Calculated properties

According to r2SCAN+rVV10, amorphous 83SiO<sub>2</sub>·17ZnO (remark: a learned potential made the glass; the cells have voids) has a constant-volume specific heat (harmonic approximation, 100 K) of 0.261 J/(g K), a constant-volume specific heat (harmonic approximation, 150 K) of 0.396 J/(g K), a constant-volume specific heat (harmonic approximation, 200 K) of 0.508 J/(g K), a constant-volume specific heat (harmonic approximation, 250 K) of 0.601 J/(g K), a constant-volume specific heat (harmonic approximation, 300 K) of 0.680 J/(g K) and a constant-volume specific heat (harmonic approximation, 400 K) of 0.799 J/(g K).
According to r2SCAN+rVV10, amorphous Ga<sub>27</sub>Ge<sub>5</sub>Se<sub>68</sub> (remark: a learned potential made the glass) has a constant-volume specific heat (harmonic approximation, 500 K) of 0.321 J/(g K) and a constant-volume specific heat (harmonic approximation, 600 K) of 0.323 J/(g K).
At the r2SCAN+rVV10 level, amorphous Ge<sub>15</sub>Se<sub>85</sub> (remark: a learned potential made the glass) shows a constant-volume specific heat (harmonic approximation, 500 K) of 0.313 J/(g K) and a constant-volume specific heat (harmonic approximation, 600 K) of 0.315 J/(g K).
At the r2SCAN+rVV10 level, amorphous In<sub>16</sub>P<sub>12</sub>Te<sub>72</sub> (remark: a learned potential made the glass) shows a constant-volume specific heat (harmonic approximation, 500 K) of 0.216 J/(g K) and a constant-volume specific heat (harmonic approximation, 600 K) of 0.217 J/(g K).
According to r2SCAN+rVV10, amorphous 54ZnO·46SnO<sub>2</sub> (remark: a learned potential made the glass) has a constant-volume specific heat (harmonic approximation, 500 K) of 0.490 J/(g K) and a constant-volume specific heat (harmonic approximation, 600 K) of 0.504 J/(g K).
According to r2SCAN+rVV10, amorphous 73.4SiO<sub>2</sub>·26.6Al<sub>2</sub>O<sub>3</sub> (remark: a learned potential made the glass) has a constant-volume specific heat (harmonic approximation, 500 K) of 0.987 J/(g K) and a constant-volume specific heat (harmonic approximation, 600 K) of 1.05 J/(g K).
At the r2SCAN+rVV10 level, amorphous Si<sub>0.87</sub>Ba<sub>0.13</sub>O<sub>0.66</sub>N<sub>0.807</sub> (remark: a learned potential made the glass) shows a constant-volume specific heat (harmonic approximation, 100 K) of 0.189 J/(g K), a constant-volume specific heat (harmonic approximation, 150 K) of 0.305 J/(g K), a constant-volume specific heat (harmonic approximation, 200 K) of 0.407 J/(g K), a constant-volume specific heat (harmonic approximation, 250 K) of 0.496 J/(g K), a constant-volume specific heat (harmonic approximation, 300 K) of 0.570 J/(g K) and a constant-volume specific heat (harmonic approximation, 400 K) of 0.682 J/(g K).
At the r2SCAN+rVV10 level, amorphous Ta35Ti7Te58 oxide (remark: a learned potential made the glass) shows a constant-volume specific heat (harmonic approximation, 500 K) of 0.402 J/(g K) and a constant-volume specific heat (harmonic approximation, 600 K) of 0.416 J/(g K).
At the r2SCAN+rVV10 level, amorphous Si<sub>0.69</sub>Zr<sub>0.24</sub>B<sub>0.07</sub>O<sub>1.196</sub>N<sub>0.513</sub> (remark: a learned potential made the glass) shows a constant-volume specific heat (harmonic approximation, 100 K) of 0.208 J/(g K), a constant-volume specific heat (harmonic approximation, 150 K) of 0.333 J/(g K), a constant-volume specific heat (harmonic approximation, 200 K) of 0.441 J/(g K), a constant-volume specific heat (harmonic approximation, 250 K) of 0.531 J/(g K), a constant-volume specific heat (harmonic approximation, 300 K) of 0.606 J/(g K) and a constant-volume specific heat (harmonic approximation, 400 K) of 0.717 J/(g K).
At the r2SCAN+rVV10 level, amorphous 69ZnO·19WO<sub>3</sub>·12SnO<sub>2</sub> (remark: a learned potential made the glass) shows a constant-volume specific heat (harmonic approximation, 100 K) of 0.195 J/(g K), a constant-volume specific heat (harmonic approximation, 150 K) of 0.273 J/(g K), a constant-volume specific heat (harmonic approximation, 200 K) of 0.332 J/(g K), a constant-volume specific heat (harmonic approximation, 250 K) of 0.376 J/(g K), a constant-volume specific heat (harmonic approximation, 300 K) of 0.408 J/(g K) and a constant-volume specific heat (harmonic approximation, 400 K) of 0.449 J/(g K).
According to r2SCAN+rVV10, amorphous Ge<sub>38</sub>Sb<sub>19</sub>Se<sub>43</sub> (remark: a learned potential made the glass) has a constant-volume specific heat (harmonic approximation, 500 K) of 0.290 J/(g K) and a constant-volume specific heat (harmonic approximation, 600 K) of 0.291 J/(g K).
According to r2SCAN+rVV10, amorphous 65.9SiO<sub>2</sub>·22B<sub>2</sub>O<sub>3</sub>·12.2ZnO (remark: a learned potential made the glass; the cells have voids) has a constant-volume specific heat (harmonic approximation, 500 K) of 0.973 J/(g K) and a constant-volume specific heat (harmonic approximation, 600 K) of 1.04 J/(g K).
At the r2SCAN level, amorphous Zr<sub>54</sub>Cu<sub>28</sub>Al<sub>18</sub> (remark: a learned potential made the glass) shows a constant-volume specific heat (harmonic approximation, 100 K) of 0.225 J/(g K), a constant-volume specific heat (harmonic approximation, 150 K) of 0.279 J/(g K), a constant-volume specific heat (harmonic approximation, 200 K) of 0.305 J/(g K), a constant-volume specific heat (harmonic approximation, 250 K) of 0.319 J/(g K), a constant-volume specific heat (harmonic approximation, 300 K) of 0.327 J/(g K) and a constant-volume specific heat (harmonic approximation, 400 K) of 0.335 J/(g K).
At the r2SCAN+rVV10 level, amorphous Si<sub>40</sub>C<sub>60</sub> (2.815 g/cc) (remark: a learned potential made the glass) shows a constant-volume specific heat (harmonic approximation, 500 K) of 1.05 J/(g K) and a constant-volume specific heat (harmonic approximation, 600 K) of 1.13 J/(g K).
At the r2SCAN+rVV10 level, amorphous Si62Ba38 oxide (remark: a learned potential made the glass) shows a constant-volume specific heat (harmonic approximation, 500 K) of 0.570 J/(g K) and a constant-volume specific heat (harmonic approximation, 600 K) of 0.599 J/(g K).
At the r2SCAN+rVV10 level, amorphous 89SiO<sub>2</sub>·11BaO (remark: a learned potential made the glass) shows a constant-volume specific heat (harmonic approximation, 500 K) of 0.812 J/(g K) and a constant-volume specific heat (harmonic approximation, 600 K) of 0.863 J/(g K).
According to r2SCAN+rVV10, amorphous 85TiO<sub>2</sub>·15ZrO<sub>2</sub> (remark: a learned potential made the glass) has a constant-volume specific heat (harmonic approximation, 100 K) of 0.220 J/(g K), a constant-volume specific heat (harmonic approximation, 150 K) of 0.364 J/(g K), a constant-volume specific heat (harmonic approximation, 200 K) of 0.480 J/(g K), a constant-volume specific heat (harmonic approximation, 250 K) of 0.567 J/(g K), a constant-volume specific heat (harmonic approximation, 300 K) of 0.631 J/(g K) and a constant-volume specific heat (harmonic approximation, 400 K) of 0.714 J/(g K).
At the r2SCAN+rVV10 level, amorphous 62.3ZnO·19.8In<sub>2</sub>O<sub>3</sub>·18SiO<sub>2</sub> (remark: a learned potential made the glass) shows a constant-volume specific heat (harmonic approximation, 500 K) of 0.529 J/(g K) and a constant-volume specific heat (harmonic approximation, 600 K) of 0.547 J/(g K).
At the r2SCAN+rVV10 level, amorphous Zr<sub>0.45</sub>Hf<sub>0.34</sub>Y<sub>0.21</sub>O<sub>1.676</sub>N<sub>0.146</sub> (remark: a learned potential made the glass) shows a constant-volume specific heat (harmonic approximation, 500 K) of 0.424 J/(g K) and a constant-volume specific heat (harmonic approximation, 600 K) of 0.437 J/(g K).
According to r2SCAN+rVV10, amorphous 57TiO<sub>2</sub>·23ZrO<sub>2</sub>·20PbO (remark: a learned potential made the glass) has a constant-volume specific heat (harmonic approximation, 500 K) of 0.527 J/(g K) and a constant-volume specific heat (harmonic approximation, 600 K) of 0.544 J/(g K).
According to r2SCAN+rVV10, amorphous Si55Al34Mg11 oxide (remark: a learned potential made the glass) has a constant-volume specific heat (harmonic approximation, 500 K) of 0.995 J/(g K) and a constant-volume specific heat (harmonic approximation, 600 K) of 1.05 J/(g K).
At the r2SCAN level, amorphous Fe<sub>41</sub>Co<sub>28</sub>B<sub>19</sub>P<sub>12</sub> (remark: a learned potential made the glass) shows a constant-volume specific heat (harmonic approximation, 100 K) of 0.232 J/(g K), a constant-volume specific heat (harmonic approximation, 150 K) of 0.335 J/(g K), a constant-volume specific heat (harmonic approximation, 200 K) of 0.400 J/(g K), a constant-volume specific heat (harmonic approximation, 250 K) of 0.441 J/(g K), a constant-volume specific heat (harmonic approximation, 300 K) of 0.469 J/(g K) and a constant-volume specific heat (harmonic approximation, 400 K) of 0.502 J/(g K).
According to r2SCAN, amorphous Zr80N20 (remark: a learned potential made the glass) has a constant-volume specific heat (harmonic approximation, 500 K) of 0.316 J/(g K) and a constant-volume specific heat (harmonic approximation, 600 K) of 0.320 J/(g K).
At the r2SCAN+rVV10 level, amorphous 57.1ZrO<sub>2</sub>·19Al<sub>2</sub>O<sub>3</sub>·23.8HfO<sub>2</sub> (remark: a learned potential made the glass) shows a constant-volume specific heat (harmonic approximation, 100 K) of 0.159 J/(g K), a constant-volume specific heat (harmonic approximation, 150 K) of 0.255 J/(g K), a constant-volume specific heat (harmonic approximation, 200 K) of 0.333 J/(g K), a constant-volume specific heat (harmonic approximation, 250 K) of 0.393 J/(g K), a constant-volume specific heat (harmonic approximation, 300 K) of 0.438 J/(g K) and a constant-volume specific heat (harmonic approximation, 400 K) of 0.496 J/(g K).
At the r2SCAN level, amorphous Co66B20P14 (remark: a learned potential made the glass) shows a constant-volume specific heat (harmonic approximation, 500 K) of 0.513 J/(g K) and a constant-volume specific heat (harmonic approximation, 600 K) of 0.523 J/(g K).
At the r2SCAN+rVV10 level, amorphous Ge<sub>12</sub>Sb<sub>26</sub>Se<sub>13</sub>S<sub>49</sub> (remark: a learned potential made the glass) shows a constant-volume specific heat (harmonic approximation, 100 K) of 0.228 J/(g K), a constant-volume specific heat (harmonic approximation, 150 K) of 0.284 J/(g K), a constant-volume specific heat (harmonic approximation, 200 K) of 0.316 J/(g K), a constant-volume specific heat (harmonic approximation, 250 K) of 0.334 J/(g K), a constant-volume specific heat (harmonic approximation, 300 K) of 0.346 J/(g K) and a constant-volume specific heat (harmonic approximation, 400 K) of 0.358 J/(g K).
According to r2SCAN+rVV10, amorphous 76.2ZnO·10.5Ga<sub>2</sub>O<sub>3</sub>·13.3SnO<sub>2</sub> (remark: a learned potential made the glass) has a constant-volume specific heat (harmonic approximation, 100 K) of 0.219 J/(g K), a constant-volume specific heat (harmonic approximation, 150 K) of 0.312 J/(g K), a constant-volume specific heat (harmonic approximation, 200 K) of 0.383 J/(g K), a constant-volume specific heat (harmonic approximation, 250 K) of 0.435 J/(g K), a constant-volume specific heat (harmonic approximation, 300 K) of 0.472 J/(g K) and a constant-volume specific heat (harmonic approximation, 400 K) of 0.519 J/(g K).
At the r2SCAN+rVV10 level, amorphous Si59B23Ti18 oxide (remark: a learned potential made the glass) shows a constant-volume specific heat (harmonic approximation, 100 K) of 0.280 J/(g K), a constant-volume specific heat (harmonic approximation, 150 K) of 0.426 J/(g K), a constant-volume specific heat (harmonic approximation, 200 K) of 0.549 J/(g K), a constant-volume specific heat (harmonic approximation, 250 K) of 0.652 J/(g K), a constant-volume specific heat (harmonic approximation, 300 K) of 0.740 J/(g K) and a constant-volume specific heat (harmonic approximation, 400 K) of 0.876 J/(g K).
At the r2SCAN+rVV10 level, amorphous 85.7HfO<sub>2</sub>·11.4Ta<sub>2</sub>O<sub>5</sub>·2.9La<sub>2</sub>O<sub>3</sub> (remark: a learned potential made the glass) shows a constant-volume specific heat (harmonic approximation, 100 K) of 0.118 J/(g K), a constant-volume specific heat (harmonic approximation, 150 K) of 0.174 J/(g K), a constant-volume specific heat (harmonic approximation, 200 K) of 0.218 J/(g K), a constant-volume specific heat (harmonic approximation, 250 K) of 0.251 J/(g K), a constant-volume specific heat (harmonic approximation, 300 K) of 0.276 J/(g K) and a constant-volume specific heat (harmonic approximation, 400 K) of 0.307 J/(g K).
At the r2SCAN+rVV10 level, amorphous Si<sub>0.5</sub>Ca<sub>0.29</sub>B<sub>0.21</sub>O<sub>1.311</sub>N<sub>0.196</sub> (remark: a learned potential made the glass) shows a constant-volume specific heat (harmonic approximation, 100 K) of 0.283 J/(g K), a constant-volume specific heat (harmonic approximation, 150 K) of 0.436 J/(g K), a constant-volume specific heat (harmonic approximation, 200 K) of 0.560 J/(g K), a constant-volume specific heat (harmonic approximation, 250 K) of 0.663 J/(g K), a constant-volume specific heat (harmonic approximation, 300 K) of 0.748 J/(g K) and a constant-volume specific heat (harmonic approximation, 400 K) of 0.876 J/(g K).
At the r2SCAN+rVV10 level, amorphous Si63Ca37 oxynitride with 40% N (remark: a learned potential made the glass) shows a constant-volume specific heat (harmonic approximation, 100 K) of 0.257 J/(g K), a constant-volume specific heat (harmonic approximation, 150 K) of 0.407 J/(g K), a constant-volume specific heat (harmonic approximation, 200 K) of 0.531 J/(g K), a constant-volume specific heat (harmonic approximation, 250 K) of 0.631 J/(g K), a constant-volume specific heat (harmonic approximation, 300 K) of 0.712 J/(g K) and a constant-volume specific heat (harmonic approximation, 400 K) of 0.830 J/(g K).
At the r2SCAN+rVV10 level, amorphous 61.5HfO<sub>2</sub>·28.6SiO<sub>2</sub>·9.9La<sub>2</sub>O<sub>3</sub> (remark: a learned potential made the glass) shows a constant-volume specific heat (harmonic approximation, 500 K) of 0.388 J/(g K) and a constant-volume specific heat (harmonic approximation, 600 K) of 0.403 J/(g K).